r2SCAN+rVV10 gives the ligand transfer F* + AlCl(CH3)2 → CH3* + AlFCl(CH3), which hands CH3 to a top Al atom (originally bonded to 4 F and 2 O) on amorphous-phase AlOF (1.39 nm² surface cell) (remark: one site of one small amorphous model; the starting site has a lower form) a bond length of the newly formed C–Al bond in the product state of 1.93 Å.

r2SCAN+rVV10 predicts that the ligand transfer F* + Si(CH3)4 → CH3* + SiF(CH3)3, which hands CH3 to the added Al atom (originally bonded to 5 F) on α-AlF3(01-12) decorated with a single added AlF3 unit (1.92 nm² surface cell) (remark: the product has a lower form) has a bond length of the newly formed C–Al bond in the product state of 1.91 Å.